First-principles data

When CdPb$_2$S$_2$Se (10$\bar{1}$0) [P$\bar{3}$m1] (7.1 Å thick film) is calculated with SevenNet-0 (machine-learned potential), the surface energy is 0.3 J/m2.